DFT results

r2SCAN run on NaYTiO4 (sodium yttrium titanium oxide) (space group Pnma, No. 62) finished: electronic part of the relative permittivity at the r²SCAN level = 3.38
Our DFT code (PBE) run on MoC/2.8 nm HfO2/0.7 nm SiO2 (cap plane: 1 Al, O-plane vacancies: 3, contact-plane vacancies: 4, 2nd plane: 1 N) finished: Vth = 0.632 V, log₁₀ Jg = -10.8 A/cm², channel sheet charge density = 0.778 10¹²/cm², effective metal work function = 4.85 eV, separation work = 7.55 J/m²
a learned potential, on a structure that the potential relaxed and DFT didn't run on Nb9Ge7 (niobium germanide) (space group P312, No. 149) finished: mean atomic volume of the structure optimised with a machine-learned potential and not with DFT = 17.06 Å^3/atom, energy of formation ΔEf from a machine-learned interatomic potential at the geometry optimized with that potential rather than DFT = -0.435 eV atom⁻¹, machine-learned force field energy above the hull of competing phases (MLFF-optimised geometry, not optimised by DFT) = 92 meV per atom
r2SCAN run on Lu3BiV4O16 (space group P-4m2) finished: density = 6.29 g cm⁻³, energy relative to competing phases = 10 meV per atom, cohesion energy = 6.26 eV atom⁻¹
r2SCAN run on Sc2MgZrAs4 (space group Cmmm) finished: calculated bandgap energy = 0.0 eV
r2SCAN run on pyrochlore yttrium digermanate (space group Fd-3m, No. 227) finished: net magnetic moment μ = 0.0 Bohr magnetons per atom
r2SCAN run on HfFe2Si2 (hafnium iron silicide) (space group I4/mmm, No. 139) finished: density = 8.21 g cm⁻³, energy relative to competing phases = 40 meV per atom, cohesion energy = 5.50 eV atom⁻¹, density of states at the Fermi level = 0.26 per eV per atom
r²SCAN+rVV10 run on thorite (thorium(IV) silicate) finished: density = 6.70 g cm⁻³, energy relative to competing phases = -17 meV per atom, cohesion energy = 7.43 eV atom⁻¹; vs experimental value: density 6.7 g/cm³ (thorite)
Quantum ESPRESSO (PBE, equivalent core) run on dimerized surface with H–Si–S–Si(O)–CH3 units, strained by +1 percent finished: O(1s) core-electron binding energy shift = -1.18 eV, Si 2p CLS (left atom) = 0.65 eV, ΔBE(Si 2p, right atom) = 1.28 eV
PBEsol run on MgZnSe2 on Ga3InAs4 at +0% strain, anion first finished: absolute barrier strain = 0.315 %
RPBE run on NiPS (space group P2_13, No. 198), (100) facet finished: DFT-RPBE adsorption energy E_ads of O = 0.28 eV
HSE06 run on Ruddlesden-Popper Rb3Cd2Cl7 finished: calculated bandgap energy = 3.9 eV
PBE run on Sr2Ce4Rh11 intermetallic (space group P-3m1, No. 164), (0001) facet finished: work function Φ = 2.1 eV
r2SCAN run on ZnBe2O3 (zinc beryllium oxide) (space group Cc, No. 9), (31-1) facet finished: specific surface energy = 1.3 J/m²
HSE06+D3 run on alpha-quartz GeO2 (space group P3121), no spin finished: calculated bandgap energy = 5.6 eV; vs experimental value: GeO2 (hexagonal, quartz type, P3121): band gap 6.6 eV
the study of doping limits (r²SCAN, against HSE06's band edges) run on KNa2BN2 (space group I4/mmm, No. 139) finished: p-type pinning level E_pin − E_VBM = 0.40 eV
PBE run on CrB-type nickel monoboride finished: net magnetic moment μ = 0.0 Bohr magnetons per atom
r2SCAN run on NdRhSi (neodymium rhodium silicide) (space group P4/nmm, No. 129) (remark: 4f moments left out) finished: maximum atomic magnetic moment μ_max = 0.09 μ_B, spontaneous magnetization = 0.05 T, spin polarization ratio at the Fermi energy (absolute value) = 49 %, energy gain of the FM state over the most stable alternative spin configuration = 18 meV per magnetic atom
r2SCAN run on NbPSe (space group Immm, No. 71), H_i center finished: H–host binding energy for a single guest atom = -0.95 eV, change in cell volume induced by one extra hydrogen atom = 11.5 Å³, ΔM_tot of the cell on adding one H atom = 0.00 μ_B
r2SCAN run on CsTaSe3 (cesium tantalum selenide) (space group Cmc2_1, No. 36) finished: formation enthalpy = -1.2 eV atom⁻¹
r2SCAN run on Tl2BeCl4 (space group Pnma) finished: formation enthalpy = -1.4 eV atom⁻¹
PBEsol run on ⅔ CH3 + ⅓ H on Ge(111) (remark: counted from the hydrogen-terminated face) finished: surface stress change = 0.0133 N/m
RPBE run on La3Mg3Ni2Au intermetallic (space group P-62m, No. 189), (10-10) facet finished: DFT-RPBE adsorption energy E_ads of H = -0.55 eV, DFT-RPBE adsorption energy E_ads of N = -1.70 eV, DFT-RPBE ΔΔE_ads(H − N) = 1.15 eV
r2SCAN run on rock salt vanadium(IV) carbide (space group Fm-3m, No. 225) finished: net magnetic moment μ = 0.0 Bohr magnetons per atom
PBE run on ZrIr (space group Pm-3m), (111) surface finished: specific surface energy = 1.5 J/m²
vdW-DF3-opt2 run on La2TeI2 (space group R-3m, No. 166) finished: formation enthalpy = -1.5 eV atom⁻¹
PBE run on CsSr4Pt2Ag2 intermetallic (space group Immm, No. 71) finished: density = 5.59 g cm⁻³, energy relative to competing phases = 42 meV per atom, cohesion energy = 3.06 eV atom⁻¹, density of states at the Fermi level = 0.46 per eV per atom
PBE run on ScGa2 intermetallic (space group Imma, No. 74) finished: net magnetic moment μ = 0.0 Bohr magnetons per atom
r2SCAN run on MgIr3 intermetallic (space group Imm2, No. 44) finished: atomic volume = 14 Å^3/atom
Our DFT code (r²SCAN) run on tin-doped GaP with a dopant concentration of 10^16.7 cm⁻³, grown at 1000 °C and anion share 0.4 finished: acceptor ionization energy = 0.282 eV, log₁₀(compensating charge density/cm⁻³) = 16.69, supersaturation (μ − μ_sat) = -0.543 eV
r2SCAN run on ScBeAlC2 (space group P21/m) finished: calculated smallest direct band-gap energy Eg,dir = 0.72 eV
r2SCAN run on BaPaIr2 intermetallic (space group Fm-3m, No. 225), (111) facet (remark: perhaps lowered by a distortion) finished: specific surface energy = 0.2 J/m²